Calculated properties

reconstructed F-terminated amorphous Al2O3, one impact of a neutral 25 eV Ar atom, θ = 0°, impact point 0.1 Å from the topmost atom, F, trajectory 0.07 Å from F sitting 1.3 Å above the top and 0.98 Å from top-level Al, T = 0 K, depth measured downward from the host's top atom, negative above it by r2SCAN molecular dynamics (remark: one trajectory, not a mean; a learned potential made the glass) → kinetic energy of the slab (at 100.9 fs) 8.82 eV, kinetic energy of the slab (at 142.9 fs) 10.28 eV, kinetic energy of the slab (at 181.9 fs) 9.98 eV, kinetic energy of the slab (at 237.7 fs) 7.98 eV, kinetic energy of the slab (at 264.7 fs) 7.22 eV, kinetic energy of the slab (at 306.7 fs) 6.96 eV
clean Ru(0001), one impact of a neutral 25 eV Ar atom, projectile launched perpendicular to the surface, aimed to miss one top-layer ruthenium atom by 1.49 Å and another by 1.54 Å, 0 K target, depths taken from the highest host atom, negative above it by r2SCAN molecular dynamics (remark: one trajectory, not a mean) → kinetic energy of the slab (at 36.4 fs) 5.18 eV, kinetic energy of the slab (at 74.8 fs) 9.45 eV, kinetic energy of the slab (at 95.2 fs) 8.17 eV, kinetic energy of the slab (at 113.2 fs) 4.63 eV, kinetic energy of the slab (at 147.4 fs) 8.04 eV, kinetic energy of the slab (at 164.4 fs) 9.24 eV